At the r²SCAN+rVV10 level, Mo(NMe2)4 adsorbed on amorphous Al2O3 with 7.2 OH per nm² (coverage 0.90 per nm², intact) (remark: one small patch, and a learned potential made the glass; the surface is metastable, as it has a lower form; at best metastable, as a reacted form is lower in r2SCAN+rVV10) shows a net Bader charge of the adsorbate of 0.02 e and an adsorption-induced vacuum level shift of -1.06 eV.